When an H atom (of a hydroxyl; nearest O at 0.990 and 1.85 Å; its O has In at 2.18 Å (which has 5 O), In at 2.20 Å (5 O), Zn at 2.45 Å (4 O)) at an O vacancy holding two H (charge +2; as one H on metal and a hydroxyl; the missing O was bonded to 2 In and 2 Ga; nearest metals Ga at 1.8 Å, In at 2.0 Å, Ga at 2.4 Å, In at 2.6 Å and In at 3.7 Å) in amorphous InGaZnO4 cooled from the melt at 270 K/ps is calculated with r²SCAN (remark: such values missed their lab check, which had only other elements; a learned potential made the glass), the ²H quadrupole coupling C_Q (eQV_zz/h) is 0.222 MHz and the EFG asymmetry parameter η is 0.02.